First-principles data

Sc5HfC4 [C2/m], (001) surface | r2SCAN | surface formation energy: 1.42 J/m2
Sc<sub>3</sub>As<sub>2</sub>Se(0 1 0) surface [Immm] | r2SCAN | surface formation energy: 0.67 J/m2